1. (10-10) HfZr2N3 surface in P-3m1, film thickness 8.3 Å: PBE density of states within about 0.2 eV of the Fermi level 0.470 states/eV per atom
2. (110) LiAg2Cd surface in Fm-3m, film thickness 11.7 Å: r2SCAN+D3(BJ) (remark: doubtful) density of states within about 0.2 eV of the Fermi level 0.322 states/eV per atom
3. (100) WMoSi4 surface in C2/m, film thickness 7.8 Å: PBEsol density of states within about 0.2 eV of the Fermi level 0.525 states/eV per atom
4. InLiO in P4/mmm: PBE density of states within about 0.2 eV of the Fermi level 0.157 states/eV per atom, mean Fermi velocity 7.581 10⁵ m/s